Computed values

Q: What does r2SCAN + one-dimensional multiphonon theory with HSE06 coupling give for a nearest-neighbor O$_{\mathrm{C}}$–Va$_{\mathrm{C}}$ pair in 4H-CSi (C(h) and C(k) sites, total magnetization 0 μ_B (q = +2) and 1 μ_B (q = +1)) (remark: from an extrapolated curve; other routes probably dominate; such values missed their lab check badly, and real capture can be far faster)?
A: The direct multiphonon electron capture cross-section at 300 K, charge state +2 is 1.5e-20 cm².